We ran MACE-MPA-0 (machine-learned potential) on Lu4CNO2 [I4/mmm] and found that its softest optical mode frequency at q = 0 (negative if unstable) is 113.0 cm-1.
We ran HSE12 on Nb2MnRu [Fm-3m] and found that its softest optical mode frequency at q = 0 (negative if unstable) is 189.9 cm-1.